Simulation summary

α-HNaO (space group Cmcm, No. 63), at p = 6 GPa; HSE06@PBE; computed energy gap: 5.6 eV
CdMg₃SSe₃ (space group R3m, No. 160); PBEsol; mass density: 3.670 g/cm³; mean NN distance: 2.513 Å; lattice constant a: 8.346 Å; lattice parameter c: 10.22 Å; ⟨dNN⟩ (Mg site, 4-fold coordination): 2.539 Å
CdZnSe2 (space group R3m); PET-OMAD-S+D3(BJ) (machine-learned potential); mean atomic volume: 24 Å3/atom
MgZn4S5 (space group R3m), +1.5% biaxial strain in the (0001) plane; PET-OMat-S (machine-learned potential); mean atomic volume: 21 Å3/atom
HfTi2NbN4 (space group Pmm2), at 4.5 GPa; PBE; longest Nb–X distance (X = first-shell neighbor): 2.262 Å; volume change: -1.584 %
CuO₈Sn₇ (space group I4mm, No. 107); LDA; mean atomic volume: 17 Å3/atom
In₆SSe₄Te (space group Cm, No. 8); PBE+D3(BJ); lattice constant a: 11.88 Å; b-axis lattice constant: 4.154 Å; lattice parameter c: 13.66 Å; mass density: 6.128 g/cm³; mean NN distance: 2.683 Å; β (conventional cell): 110.6 deg
BrPb₂Sb (space group P3m1, No. 156); PBE; lowest zone-centre optic mode frequency (negative when imaginary): 40.34 1/cm
Al₃Ir (space group Pmm2, No. 25); PBE; mean atomic volume: 15 Å3/atom
CaMgTe₂ (space group P3m1, No. 156), (0001)-plane biaxial strain: +2.4%; PBE0@PBE; computed Eg^dir: 3.491 eV
Mn2AlSb (space group P21), -0.8% biaxial strain in the (100) plane; PET-OMat-S (machine-learned potential); energy difference ΔE with respect to the unstrained lattice: 1.180 meV/atom; average in-plane stress (tensile positive): -1.555 GPa
CInNb₂ MAX phase; r2SCAN+SOC; mean atomic volume: 16 Å3/atom
In2NSb (space group R3m); PBEsol; density of states within about 0.2 eV of the Fermi energy: 0.420 states/eV per atom
I₆K₂PbSn (space group P4/mmm, No. 123); PBE; mass density: 3.827 g/cm³; mean NN distance: 3.398 Å; lattice constant a: 6.324 Å; lattice parameter c: 12.64 Å; ⟨dNN⟩ (K site, 12-fold coordination): 4.472 Å
AlGaN₄Sc₂ (space group R3m, No. 160), at p = 3 GPa; PBE; mean atomic volume: 10 Å3/atom
Ga3As2Sb (space group P3m1); PBEsol; formation energy from the elements: -0.2 eV per atom